DFT results

Q: What does HSE06 give for interstitial H in amorphous In-Ga-Zn oxide (In:Ga:Zn = 5:1:3) (24 sampled sites that can trap electrons, Fermi level at the conduction band minimum) (remark: a learned potential made the glass)?
A: The proportion of sites with a stable charge of +1 is 100 %.

Q: What does HSE06 give for an O vacancy holding one H in amorphous In-Ga oxide (In:Ga = 1:1) (24 sampled sites that can trap electrons, Fermi level at the conduction band minimum) (remark: a learned potential made the glass; not checked against measurements)?
A: The proportion of sites with a stable charge of +1 is 96 % and the proportion of sites with a stable charge of -1 is 4 %.

Task: estimate the r²SCAN result for interstitial H in non-crystalline In-Zn oxide of metal ratio In:Zn = 5:1 (over 28 sampled electron-trap-capable sites, E_C − E_F = 0 eV) (remark: a learned potential made the glass).
Answer: proportion of sites with a stable charge of +1 100 %

Task: estimate the HSE06 (relaxed in HSE06) result for V_O containing one H in amorphous In_4Ga_1Zn_1O_x (over 15 sampled electron-trap-capable sites, E_C − E_F = 0 eV) (remark: a learned potential made the glass; not checked against measurements).
Answer: proportion of sites with a stable charge of +1 100 %

Task: estimate the r²SCAN result for a single H substituting for one O in amorphous In–Zn oxide of composition In:Zn = 2:1 (over 18 sampled electron-trap-capable sites, E_C − E_F = 0 eV) (remark: a learned potential made the glass; not checked against measurements).
Answer: proportion of sites with a stable charge of +1 100 %

Q: What does HSE06 (relaxed in HSE06) give for a single H substituting for one O in amorphous In–Ga oxide of composition In:Ga = 2:1 (over 16 sampled electron-trap-capable sites, E_C − E_F = 0 eV) (remark: a learned potential made the glass; not checked against measurements)?
A: The proportion of sites with a stable charge of +1 is 100 %.

Task: estimate the HSE06 result for interstitial H in non-crystalline Ga-Zn oxide of metal ratio Ga:Zn = 5:1 (over 32 sampled electron-trap-capable sites, E_C − E_F = 0 eV) (remark: a learned potential made the glass).
Answer: proportion of sites with a stable charge of +1 84 % and proportion of sites with a stable charge of -1 16 %

Q: What does HISS give for an O vacancy occupied by a single H atom in a-In2O3 (over 8 sampled electron-trap-capable sites, E_C − E_F = 0 eV) (remark: a learned potential made the glass; not checked against measurements)?
A: The proportion of sites with a stable charge of +1 is 100 %.

Task: estimate the r²SCAN result for H at an interstitial site in amorphous InGaZnO4 formed by cooling at 270 K/ps (over 32 sampled electron-trap-capable sites, E_C − E_F = 0 eV) (remark: a learned potential made the glass).
Answer: proportion of sites with a stable charge of +1 100 %

Q: What does HSE06 give for interstitial H in amorphous In-Zn oxide (In:Zn = 1:1) (28 sampled sites that can trap electrons, Fermi level at the conduction band minimum) (remark: a learned potential made the glass)?
A: The proportion of sites with a stable charge of +1 is 100 %.

Task: estimate the HSE06 (relaxed in HSE06) result for hydrogen interstitial defect in amorphous In-Ga-Zn oxide of metal composition In:Ga:Zn = 4:2:3 (over 22 sampled electron-trap-capable sites, E_C − E_F = 0 eV) (remark: a learned potential made the glass).
Answer: proportion of sites with a stable charge of +1 100 %